DFT results

compound & space group & theory & result & measured \\
\hline
AgS2IO8 & #12 & r²SCAN+rVV10 & m* of holes at 8° from the a-axis 1.9 mₑ; m* of holes at 8° from the normal to (001) 5.6 mₑ; hole eff. mass (b direction) 8.6 mₑ & - \\
RhIrTe4 & #10 & r²SCAN+rVV10 & formation energy per atom -0.37 eV per atom & - \\
Ba3Mg20In14 & Pm-3m & r2SCAN & density of states at the Fermi level 0.38 per eV per atom & - \\
KTlCdCl6 & #149 & r²SCAN+rVV10 & electron DOS effective mass 0.89 mₑ; Nc at 300 K 2.1e+19 cm⁻³; energy of the next conduction band above the lowest one 2.50 eV; hole effective mass 8.0 mₑ; mdh* 20 mₑ; Nv at 300 K 2.3e+21 cm⁻³ & - \\
Rh2Ge & #62 & r2SCAN & perceptual lightness L* 80; redness (a*) 2; b* 3; chroma C* 3 & - \\
LiMgBeH5 & #15 & r2SCAN & number of 1s electrons per hydrogen atom in filled states 1.4; barycentre of the filled part of the H 1s band referenced to the valence band edge Ev -2.24 eV & - \\
InVF4 & #15 & r²SCAN+U & number of 5s electrons per indium atom in filled states 1.7; barycentre of the filled part of the In 5s band referenced to the valence band edge Ev -2.03 eV; number of 5p electrons per indium atom in filled states 0.6; barycentre of the filled part of the In 5p band referenced to the valence band edge Ev -4.33 eV; number of 3d electrons per vanadium atom in filled states 2.9; barycentre of the filled part of the V 3d band referenced to the valence band edge Ev -3.05 eV & - \\
rutile-type manganese(II) fluoride & - & HSE06 & theoretical E_gap 4.81 eV & band gap 9.0 eV (rutile) \\
PrYbSe3 & #63 & r²SCAN+rVV10 & reflectivity for light of wavelength 450 nm 24 %; reflectivity for light of wavelength 550 nm 23 %; reflectivity for light of wavelength 633 nm 22 %; reflectivity for light of wavelength 650 nm 22 % & - \\
Ni2Pt3 & #166 & r2SCAN & magnitude of ms(Ni) with SOC 1.09 Bohr magnetons; magnitude of ms(Pt) with SOC 0.20 Bohr magnetons & - \\
CaAg6Ge2 & #123 & r2SCAN & perceptual lightness L* 82; redness (a*) -4; b* 2; chroma C* 4 & - \\
Na6PtGe2 & #166 & r2SCAN & imaginary part of the interband dielectric function at 0.5 eV 9.2; imaginary part of the interband dielectric function at 0.75 eV 21; imaginary part of the interband dielectric function at 1 eV 18; imaginary part of the interband dielectric function at 1.25 eV 26; imaginary part of the interband dielectric function at 1.5 eV 16; imaginary part of the interband dielectric function at 2 eV 5.5 & - \\